crystal, symmetry, case, functional, remark, result, observed
Sc2Hf5ZrN2, Amm2, "(100)-plane biaxial strain: -2.25%, cell clamped out of plane", DFT (PBEsol), -, theoretical band gap 0.00 eV, -
Pb2BiTaO6, Pmm2, -, r2SCAN meta-GGA, -, mean electron mass 0.56 m_e, -
BaEu2SiO5, I4/mcm, -, PBE+U, -, lattice constant a 7.049 Å; lattice constant c 11.07 Å, -
V5CN4, R-3m, (11-20) plane strained biaxially by +2%, r2SCAN meta-GGA, -, volume 8.9 Å³/atom, -
V2Al5, P4/mbm, -, DFT (PBEsol), -, volume 15.4 Å³/atom, -
Ga2AlPAs2, P3m1, (0001) plane strained biaxially by -0.5%, DFT (PBE), without LO-TO splitting, top optical phonon 415 cm-1, -
TiSn2S6, P-3m1, -, PET-OMat-S+D3(BJ) (machine-learned potential), -, shear modulus (Hill average) 19.36 GPa; Young's modulus (Hill average) 49.51 GPa; elastic constant C11 133.5 GPa; elastic constant C12 39.58 GPa; elastic constant C13 12.69 GPa; elastic constant C33 30.60 GPa, -
tetragonal bismuth chloride oxide, -, -, DFT-LDA, -, theoretical smallest direct gap 2.909 eV, "smallest direct gap 3.5 eV (298 K, optical absorption)"